First-principles data

| Formula | Functional | Minimum bond length from adsorbed-species zirconium to surface aluminum [Å] | Shortest zirconium-zirconium bond from adsorbate to surface [Å] | Minimum bond length from adsorbed-species bromine to surface aluminum [Å] | Minimum bond length from adsorbed-species carbon to surface aluminum [Å] | d_max(Zr-Br) within the adsorbate [Å] | Internal Zr-C bond length of the adsorbate [Å] |
|---|---|---|---|---|---|---|---|
| Zr(C2H5)Br3 adsorbed on Al-terminated D023-ZrAl3(110) | rev-vdW-DF2 | 2.92 | 3.00 | 2.55 | 2.21 | 2.73 | 2.48 |